- non-crystalline SiO2, one HCl molecule, energetically preferred site in one glass model, centered 3.11 Å from the nearest atom of the unperturbed network, closest approach H–O at 1.85 Å, guest at rest: r²SCAN+rVV10 (remark: a learned potential made the glass) net molecular charge (Bader) -0.01 e, molecular bond length 1.294 Å, greatest distance moved by any atom of the glass 0.09 Å, glass strain energy 0.03 eV